First-principles data

mTASK predicts that Ag2 Co1 Sn1 (No. 194) (using the Mg2CoSn cell parameters) has a theoretical bandgap energy of 0.00 eV.

DFT (PBEsol) predicts that Ca3 S1 Se2 (No. 71) has a theoretical bandgap energy of 1.91 eV.

DFT (r2SCAN) predicts that Ta4Nb4MnFe (Cmmm) (+1.6% uniaxial strain along [010]) has a theoretical bandgap energy of 0.00 eV.

PBEsol+D3 gives Al4Ga4P3As4Sb (Pm) a theoretical bandgap energy of 0.51 eV.

PBEsol+D3(BJ) gives Cd1 Hg1 S1 Se1 (No. 25) a theoretical bandgap energy of 0.00 eV.

hybrid DFT (HSE06) predicts that Cu2CdTiS2Se2 (Fmm2) has a theoretical bandgap energy of 1.51 eV.

ωB97X gives Ge1 Lu2 Mg1 O6 (No. 148) a theoretical bandgap energy of 11.41 eV.

GW (G₀W₀@r2SCAN) gives Bi1 Mg1 P1 Si1 (No. 24) a theoretical bandgap energy of 0.94 eV.

PBEsol+DMFT predicts that Cl4 F2 Ti1 Zr1 (No. 139) has a theoretical bandgap energy of 1.27 eV.

TM predicts that Be2 S1 Se3 Sn2 (No. 156) (remark: doubtful: the cell isn't fully relaxed) has a theoretical bandgap energy of 0.00 eV.

SCAN gives Ti3In (P4/mmm) a theoretical bandgap energy of 0.00 eV.

AM05 gives Ga1 Pt2 Sb1 Zr2 (No. 122) (at 2 GPa) a theoretical bandgap energy of 1.11 eV.

DFT (PBEsol) predicts that Au1 In1 Li1 Sc1 (No. 216) has a theoretical bandgap energy of 0.23 eV.

PBEsol+DMFT gives Al1 Mo1 N2 (No. 141) a theoretical bandgap energy of 0.00 eV.

In experiments on Mg2Si (Fm-3m), the band gap is 0.77 eV (antifluorite, 0 K). AM05 predicts that cubic Mg2Si (remark: doubtful: the gap is so narrow that the bands may be crossed or inverted) has a theoretical bandgap energy of 0.11 eV.

As measured, Sn1 Te1 (Fm-3m) has a band gap of 0.3 eV (0 K). HISS gives Sn1 Te1 (No. 166) a theoretical bandgap energy of 0.00 eV.

DFT (LDA) gives NbW3S8 (C2/m) a theoretical bandgap energy of 0.00 eV.

DFT (PBEsol) gives Ru1 Sn1 Zr1 (No. 189) (using the ZrRuAl cell parameters) a theoretical bandgap energy of 0.00 eV.

hybrid DFT (HSE06) gives O4 Pb1 Si1 (No. 113) (using the SnSiO4 cell parameters) a theoretical bandgap energy of 2.60 eV.

HSE12 predicts that B2 Ru2 Tb1 (No. 139) has a theoretical bandgap energy of 0.00 eV.

optB88-vdW gives Sn5S2Se3 (R-3m) (on the lattice of Pb5S2Se3) a theoretical bandgap energy of 0.00 eV.

hybrid DFT (HSE06) gives Cd2 Mg3 S6 Zn1 (No. 1) a theoretical bandgap energy of 3.36 eV.

DFT (PBEsol) predicts that In1 Lu2 N4 Sc1 (No. 123) has a theoretical bandgap energy of 0.00 eV.

hybrid DFT (HSE06) gives In1 Nb1 V2 (No. 123) a theoretical bandgap energy of 0.00 eV.